Simulation summary

Q: What does GGA-PBEsol give for the band of the Si-O stretch of O bonded to Ge and Si (mixed with the bend of OH bonded to Ge; Ge-O stretch of O bonded to Ge and Si; 2 modes per cell) at the reacting site before the step Ge-O-H* + HfCl4 → Ge-O-HfCl3* + HCl (earlier: GeCl4 binds at O-H and loses Cl as HCl, then H2O replaces the grafted group's Cl with OH, releasing HCl (three times)) on OH-terminated α-cristobalite SiO2(101) with 4.9 single Si-OH groups per nm² (in-plane cell area of 1.6 nm²) (remark: not checked against measurements)?
A: The out-of-plane IR intensity per cell is 360 km/mol.

Q: What does GGA-PBEsol give for the band of the bend of SiH bonded to C and two Si (mixed with the C-Si stretch of SiH bonded to C and two Cl; skeletal bend at C bonded to four Si; the higher in wavenumber of 2 such; one mode per cell) at the reacting site after the step SiH2Cl2(g) → SiHCl2* + H* (at the two atoms of one dimer (bare Si and bare C)) on clean (2 × 1) Si(001) surface (in-plane cell area of 2.4 nm²) (remark: not checked against measurements; the product may have lower forms)?
A: The out-of-plane IR intensity per cell is 3.8 km/mol.

Task: estimate the GGA-PBEsol result for the band of the rock of NH2 bonded to Si (mixed with the Si-N stretch of NH2 bonded to Si; the higher in wavenumber of 2 such; 4 modes per cell) at the reacting site after the step N-H* + MoF6 → N-MoF5* + HF on β-Si3N4(0001) with 6.0 NH2 and 6.0 NH per nm² (1.5 nm² cell) (remark: not checked against measurements; other bonds also changed, which the equation doesn't show; the product may have lower forms; rough, from few k-points).
Answer: IR intensity per cell summed over both in-plane directions 310 km/mol

Q: What does GGA-PBEsol give for the band of the bend of OH bonded to Ga and In (mixed with the Si-O stretch of O bonded to Ga and Si; the higher in wavenumber of 2 such; one mode per cell) at the reacting site after the step O-SiH2(NHtBu)* + H2O → O-SiH2(OH)* + tBuNH2 (earlier: SiH2(NHtBu)2 binds at O-H and loses NHtBu as tBuNH2) on amorphous InGaZnO4 with 6.9 OH per nm² (1.2 nm² cell) (remark: not checked against measurements; one small patch, and a learned potential made the glass; the product may have lower forms)?
A: The out-of-plane IR intensity per cell is 16 km/mol.

Q: What does GGA-PBEsol give for the band of the bend of OH bonded to two Al (mixed with the bend of OH bonded to two Al and Mo; the 4th highest in wavenumber of 7 such; one mode per cell) at the reacting site before the step O-H* + (O)2MoF4* → (O)3MoF3* + HF (earlier: MoF6 binds at O-H and loses F as HF, then the grafted group loses F as HF to another O-H) on hydroxylated α-Al2O3(0001), with 15.3 bridging OH per nm² (1.4 nm² cell) (remark: not checked against measurements)?
A: The out-of-plane IR intensity per cell is 4.4 km/mol.

Q: What does GGA-PBEsol give for the band of the rock of CH3 bonded to N (the highest in wavenumber of 3 such; one mode per cell) at the reacting site after the step SiMe3* → SiMe2* + Me* (earlier: SiMe3(NMe2) dissociates at its bond to NMe2) on pristine Ru(0001) (in-plane cell area of 1.0 nm²) (remark: not checked against measurements; the product may have lower forms)?
A: The out-of-plane IR intensity per cell is 2.3 km/mol.

Task: estimate the GGA-PBEsol result for the band of the antisymmetric Sn-O stretch of O bonded to Hf and three Sn (the lower in wavenumber of 2 such; one mode per cell) at the reacting site after the step HfCl4 → HfCl3* + Cl* on clean SnO2(110) (rutile) (in-plane cell area of 1.3 nm²) (remark: not checked against measurements; the product may have lower forms; less sure, as it couples to atoms that were held; rough, from few k-points).
Answer: IR intensity per cell summed over both in-plane directions 500 km/mol

Task: estimate the GGA-PBEsol result for the band of the twist of NH2 bonded to Al and Hf (mixed with the bend of NH bonded to three Al; wag of NH2 bonded to Al and Hf; one mode per cell) at the reacting site after the step N-H* + HfCl4 → N-HfCl3* + HCl on AlN(10-10), with one NH2 on each top Al and one H on each top N (0.9 nm² cell) (remark: not checked against measurements; the product may have lower forms).
Answer: out-of-plane IR intensity per cell 50 km/mol

Q: What does GGA-PBEsol give for the band of the C-H stretch of CH3 bonded to C (the lower in wavenumber of 2 such; one mode per cell) at the reacting site before the step Et* → CH2=CH2* + H* (earlier: Et is adsorbed alone) on bare Mo(110) (1.1 nm² cell) (remark: not checked against measurements)?
A: The out-of-plane IR intensity per cell is 3.1 km/mol.